* NbMo3S4Se4 (No. 8), nanosheet, layer count 2: r2SCAN+D3(BJ) mean distance to the nearest neighbour 2.456 Å, height between the outermost atoms 9.559 Å, mean spacing of the layers 6.237 Å
* CrRh2 (0001) surface (No. 194), film 19.1 angstroms in thickness: r²SCAN mean distance to the nearest neighbour 2.503 Å, distance between the film's outermost nuclei 16.70 Å, shortest distance between two atoms 2.478 Å
* Ca2Sc2Sb2P (I4/mmm), (100) surface, 4.8 Å film: r²SCAN mean distance to the nearest neighbour 2.761 Å, distance between the film's outermost nuclei 3.580 Å, shortest distance between two atoms 2.520 Å
* Co3PdNi2 (110) surface (No. 123), film 5.3 angstroms in thickness: r²SCAN mean distance to the nearest neighbour 2.461 Å, distance between the film's outermost nuclei 3.984 Å, shortest distance between two atoms 2.408 Å
* La3Pt3P2, (001) thin film, ca. 8 Å thick, in the ordered crystal's own setting, outermost Pt sites occupied by Ag: GGA-PBEsol mean distance to the nearest neighbour 2.720 Å, height between the outermost atoms 6.213 Å, distance from a replaced site to the nearest atom of the rest of the film 2.516 Å
* AgCu3 (100) surface (No. 129), film 8.2 angstroms in thickness: r²SCAN mean distance to the nearest neighbour 2.496 Å, distance between the film's outermost nuclei 6.877 Å, shortest distance between two atoms 2.412 Å
* MgAu8Ga2 (001) surface (No. 12), film 12.4 angstroms in thickness: GGA-PBEsol mean distance to the nearest neighbour 2.700 Å, distance between the film's outermost nuclei 11.30 Å, shortest distance between two atoms 2.617 Å
* KCd2Zn2As3 (11-20) surface (No. 166), film 10.5 angstroms in thickness: HSE mean distance to the nearest neighbour 2.629 Å, distance between the film's outermost nuclei 9.124 Å, shortest distance between two atoms 2.361 Å
* MgTi4N5 (010) surface (No. 71), film 6.3 angstroms in thickness: r²SCAN mean distance to the nearest neighbour 2.059 Å, distance between the film's outermost nuclei 4.394 Å, shortest distance between two atoms 1.978 Å
* Sc5SiTe4 (I4/m), (100) surface, 9.1 Å film: r²SCAN mean distance to the nearest neighbour 2.733 Å, distance between the film's outermost nuclei 8.699 Å, shortest distance between two atoms 2.579 Å
* Pb2Sn2S3Te (100) surface (No. 2), film 20.7 angstroms in thickness: r²SCAN (remark: doubtful: the cells may differ in a second way, such as a distortion that only some of them made, so their differences needn't come from the stated change) mean distance to the nearest neighbour 2.794 Å
* IrCoNi2Al4 (I4mm), (100) surface, 8.0 Å film: r²SCAN mean distance to the nearest neighbour 2.443 Å, distance between the film's outermost nuclei 6.296 Å, shortest distance between two atoms 2.370 Å
* Ni2AgCuIn8 (110) surface (No. 89), film 4.6 angstroms in thickness: r²SCAN mean distance to the nearest neighbour 2.703 Å, distance between the film's outermost nuclei 4.557 Å, shortest distance between two atoms 2.668 Å
* MgPtIn4 (100) surface (No. 140), film 6.9 angstroms in thickness: GGA-PBEsol mean distance to the nearest neighbour 2.768 Å, distance between the film's outermost nuclei 5.395 Å, shortest distance between two atoms 2.744 Å
* Ca2GaAl2 (010) surface (No. 12), film 6.7 angstroms in thickness: r²SCAN mean distance to the nearest neighbour 2.831 Å, distance between the film's outermost nuclei 4.683 Å, shortest distance between two atoms 2.607 Å
* Ti3MoPt (001) surface (No. 63), film 6.6 angstroms in thickness: r²SCAN mean distance to the nearest neighbour 2.621 Å, distance between the film's outermost nuclei 4.415 Å, shortest distance between two atoms 2.592 Å